Simulation summary

DFT (PBEsol) predicts that MnCo₃ (112̄0) (No. 187) (6.1 Å slab) (remark: doubtful: the cells may differ in a second way, such as a distortion that only some of them made, so their differences needn't come from the stated change) has a largest local spin magnetic moment μ_spin of 3.853 μB.